## orthorhombic Mg2CdSeS2 (Cmc2_1, no. 36)
r²SCAN results
refractive indices for light polarised (along a): 2.101
refractive indices for light polarised (along b): 2.104
refractive indices for light polarised (along c): 2.129

## Li2ZnGeO4 (Pmn21)
r²SCAN results
refractive indices for light polarised (along a): 1.794
refractive indices for light polarised (along b): 1.713
refractive indices for light polarised (along c): 1.775

## tetragonal Ba5OS4 (I4, no. 79)
r2SCAN and r2SCAN+rVV10 results
refractive indices for light polarised (across c): 2.088
refractive indices for light polarised (along c): 2.094

## monoclinic Pb4Zr3TiO12 (Pm, no. 6)
r²SCAN results
refractive indices for light polarised (at θ = 51° from z and φ = 180° from x): 2.324
refractive indices for light polarised (along b): 2.396
refractive indices for light polarised (at θ = 39° from z and φ = 0° from x): 2.400

## W3MoS8 (P-6m2)
r2SCAN and r2SCAN+rVV10 results
refractive indices for light polarised (across c): 3.682
refractive indices for light polarised (along c): 2.349

## α-Na3SbS4
r²SCAN results
refractive indices for light polarised (across c): 2.073
refractive indices for light polarised (along c): 2.057

## MgGa2Te4 (I-42m)
r2SCAN and r2SCAN+rVV10 results
refractive indices for light polarised (across c): 2.869
refractive indices for light polarised (along c): 2.762

## orthorhombic BaZnSnS4 (Fdd2, no. 43)
r²SCAN results
refractive indices for light polarised (along a): 2.232
refractive indices for light polarised (along b): 2.101
refractive indices for light polarised (along c): 2.315

## rhombohedral BaGa2As2O7 (R32, no. 155)
r²SCAN results
refractive indices for light polarised (across c): 1.774
refractive indices for light polarised (along c): 1.684

## tetragonal La2AgCuO2S2 (P-4m2, no. 115)
r²SCAN results
refractive indices for light polarised (across c): 2.568
refractive indices for light polarised (along c): 2.442

## monoclinic Ca2VO3(AsO4) (Cm, no. 8)
r²SCAN results
refractive indices for light polarised (along b): 1.756
refractive indices for light polarised (at θ = 4° from z and φ = 180° from x): 1.768
refractive indices for light polarised (at θ = 86° from z and φ = 0° from x): 1.808

## Sr2ZnSnS5 (Cmc21)
r²SCAN results
refractive indices for light polarised (along a): 2.487
refractive indices for light polarised (along b): 2.397
refractive indices for light polarised (along c): 2.389

## triclinic AsTeS2 (P1, no. 1)
r2SCAN and r2SCAN+rVV10 results
refractive indices for light polarised (at θ = 87° from z and φ = 170° from x): 2.372
refractive indices for light polarised (at θ = 4° from z and φ = 39° from x): 2.823
refractive indices for light polarised (at θ = 87° from z and φ = −100° from x): 3.140

## Sr2ZnP2 (Cmc21)
r2SCAN and r2SCAN+rVV10 results
refractive indices for light polarised (along a): 2.900
refractive indices for light polarised (along b): 2.823
refractive indices for light polarised (along c): 2.898

## SrBPO5 (P3121)
r²SCAN results
refractive indices for light polarised (across c): 1.642
refractive indices for light polarised (along c): 1.661

## MgCdS2 (P3m1)
r²SCAN results
refractive indices for light polarised (across c): 2.118
refractive indices for light polarised (along c): 2.126